Computed values

Formula, Space group, Functional, Result, experiment
monoclinic K2Y2US6, C2/m, r2SCAN+rVV10, hole effective mass along b 37 m_e, -
monoclinic InBr2F, C2/m, HSE06, theoretical Eg (direct) 4.08 eV; theoretical band gap including spin-orbit coupling 3.88 eV, -
orthorhombic V2CoPt6, Fmmm, r2SCAN, elastic tensor component C44 93.5 GPa; elastic tensor component C55 170 GPa; elastic tensor component C66 100 GPa, -
cubic CeCu6O8Br, Fm-3m, r2SCAN, lightness in the CIE L*a*b* color space 58; a* (CIELAB colour) 1; color parameter b* 1; C* value in CIELAB color space 2, -
monoclinic C9H14N2O2, P21, r2SCAN+rVV10, electron DOS effective mass 5.5 m_e; Nc at 300 K 3.2e+20 cm⁻³; gap to the next-higher conduction band 0.05 eV; hole mass 5.7 m_e; hole DOS effective mass 7.3 m_e; effective density of states for holes at T = 300 K 5e+20 cm⁻³, -
Cd2V2O7, C2/m, r2SCAN + SOC, r2SCAN band gap with spin-orbit coupling 2.85 eV, -
Ag2TeO4, Pbam, r2SCAN, absorptive part of the interband relative permittivity at 0.5 eV 0.44; absorptive part of the interband relative permittivity at 0.75 eV 0.63; absorptive part of the interband relative permittivity at 1 eV 1.5; absorptive part of the interband relative permittivity at 1.25 eV 1.6; absorptive part of the interband relative permittivity at 1.5 eV 1.6; absorptive part of the interband relative permittivity at 2 eV 2.0, -
orthorhombic aluminium oxyhydroxide, Pmn21, r2SCAN, formation energy per atom -2.47 eV per atom, "Al2O3(H2O) (boehmite, Cmcm): formation enthalpy -1980.7 kJ/mol (298 K)"
monoclinic La8Mg2Ag, C2/m, r2SCAN, average QTAIM atomic volume of La 33.9 Å3; average QTAIM atomic volume of Mg 30.4 Å3; average QTAIM atomic volume of Ag 37.5 Å3, -
monoclinic Ca3In4Al2, C2/m, r2SCAN, elastic tensor component C44 32.1 GPa; elastic tensor component C55 21.9 GPa; elastic tensor component C66 37.2 GPa; elastic tensor component C15 -19.1 GPa; elastic tensor component C25 0.1 GPa; elastic tensor component C35 -19.2 GPa, -
triclinic C15H18N2O4S, P-1, r2SCAN+rVV10, S-site Vzz 18.0 ×10²¹ V/m²; quadrupole asymmetry parameter for sulfur 0.85; magnitude of e²qQ/h at the S site 30.2 MHz; highest nuclear quadrupole resonance frequency of sulfur 16.8 MHz, -
CeNbO4I, C2/m, r2SCAN, number of electrons in occupied 5d states per Ce atom 1.3; Ce 5d-band center vs. EF (occupied states) -4.51 eV; number of electrons in occupied 4f states per Ce atom 1.0; Ce 4f-band center vs. EF (occupied states) -1.80 eV; number of electrons in occupied 4d states per Nb atom 2.6; Nb 4d-band center vs. EF (occupied states) -5.06 eV, -
rhombohedral Ba2PuHfO6, R-3, r2SCAN, convex hull distance ΔE_hull 23 meV per atom; atomisation energy per atom 6.55 eV per atom; density ρ 8.42 g/cm3; energy of formation including the spin-orbit interaction -3.497 eV per atom, -
tetragonal SrCaPd2, P4/mmm, r2SCAN, ⟨q_Bader⟩(Sr) 1.28 e; ⟨q_Bader⟩(Ca) 1.35 e; ⟨q_Bader⟩(Pd) -1.32 e, -
tetragonal TmMgSn, I4/mmm, r2SCAN, bulk elastic modulus 64 GPa, -
orthorhombic Y2Cu2Ge3, Cmcm, r2SCAN, atomic volume 18.2 A^3/atom, -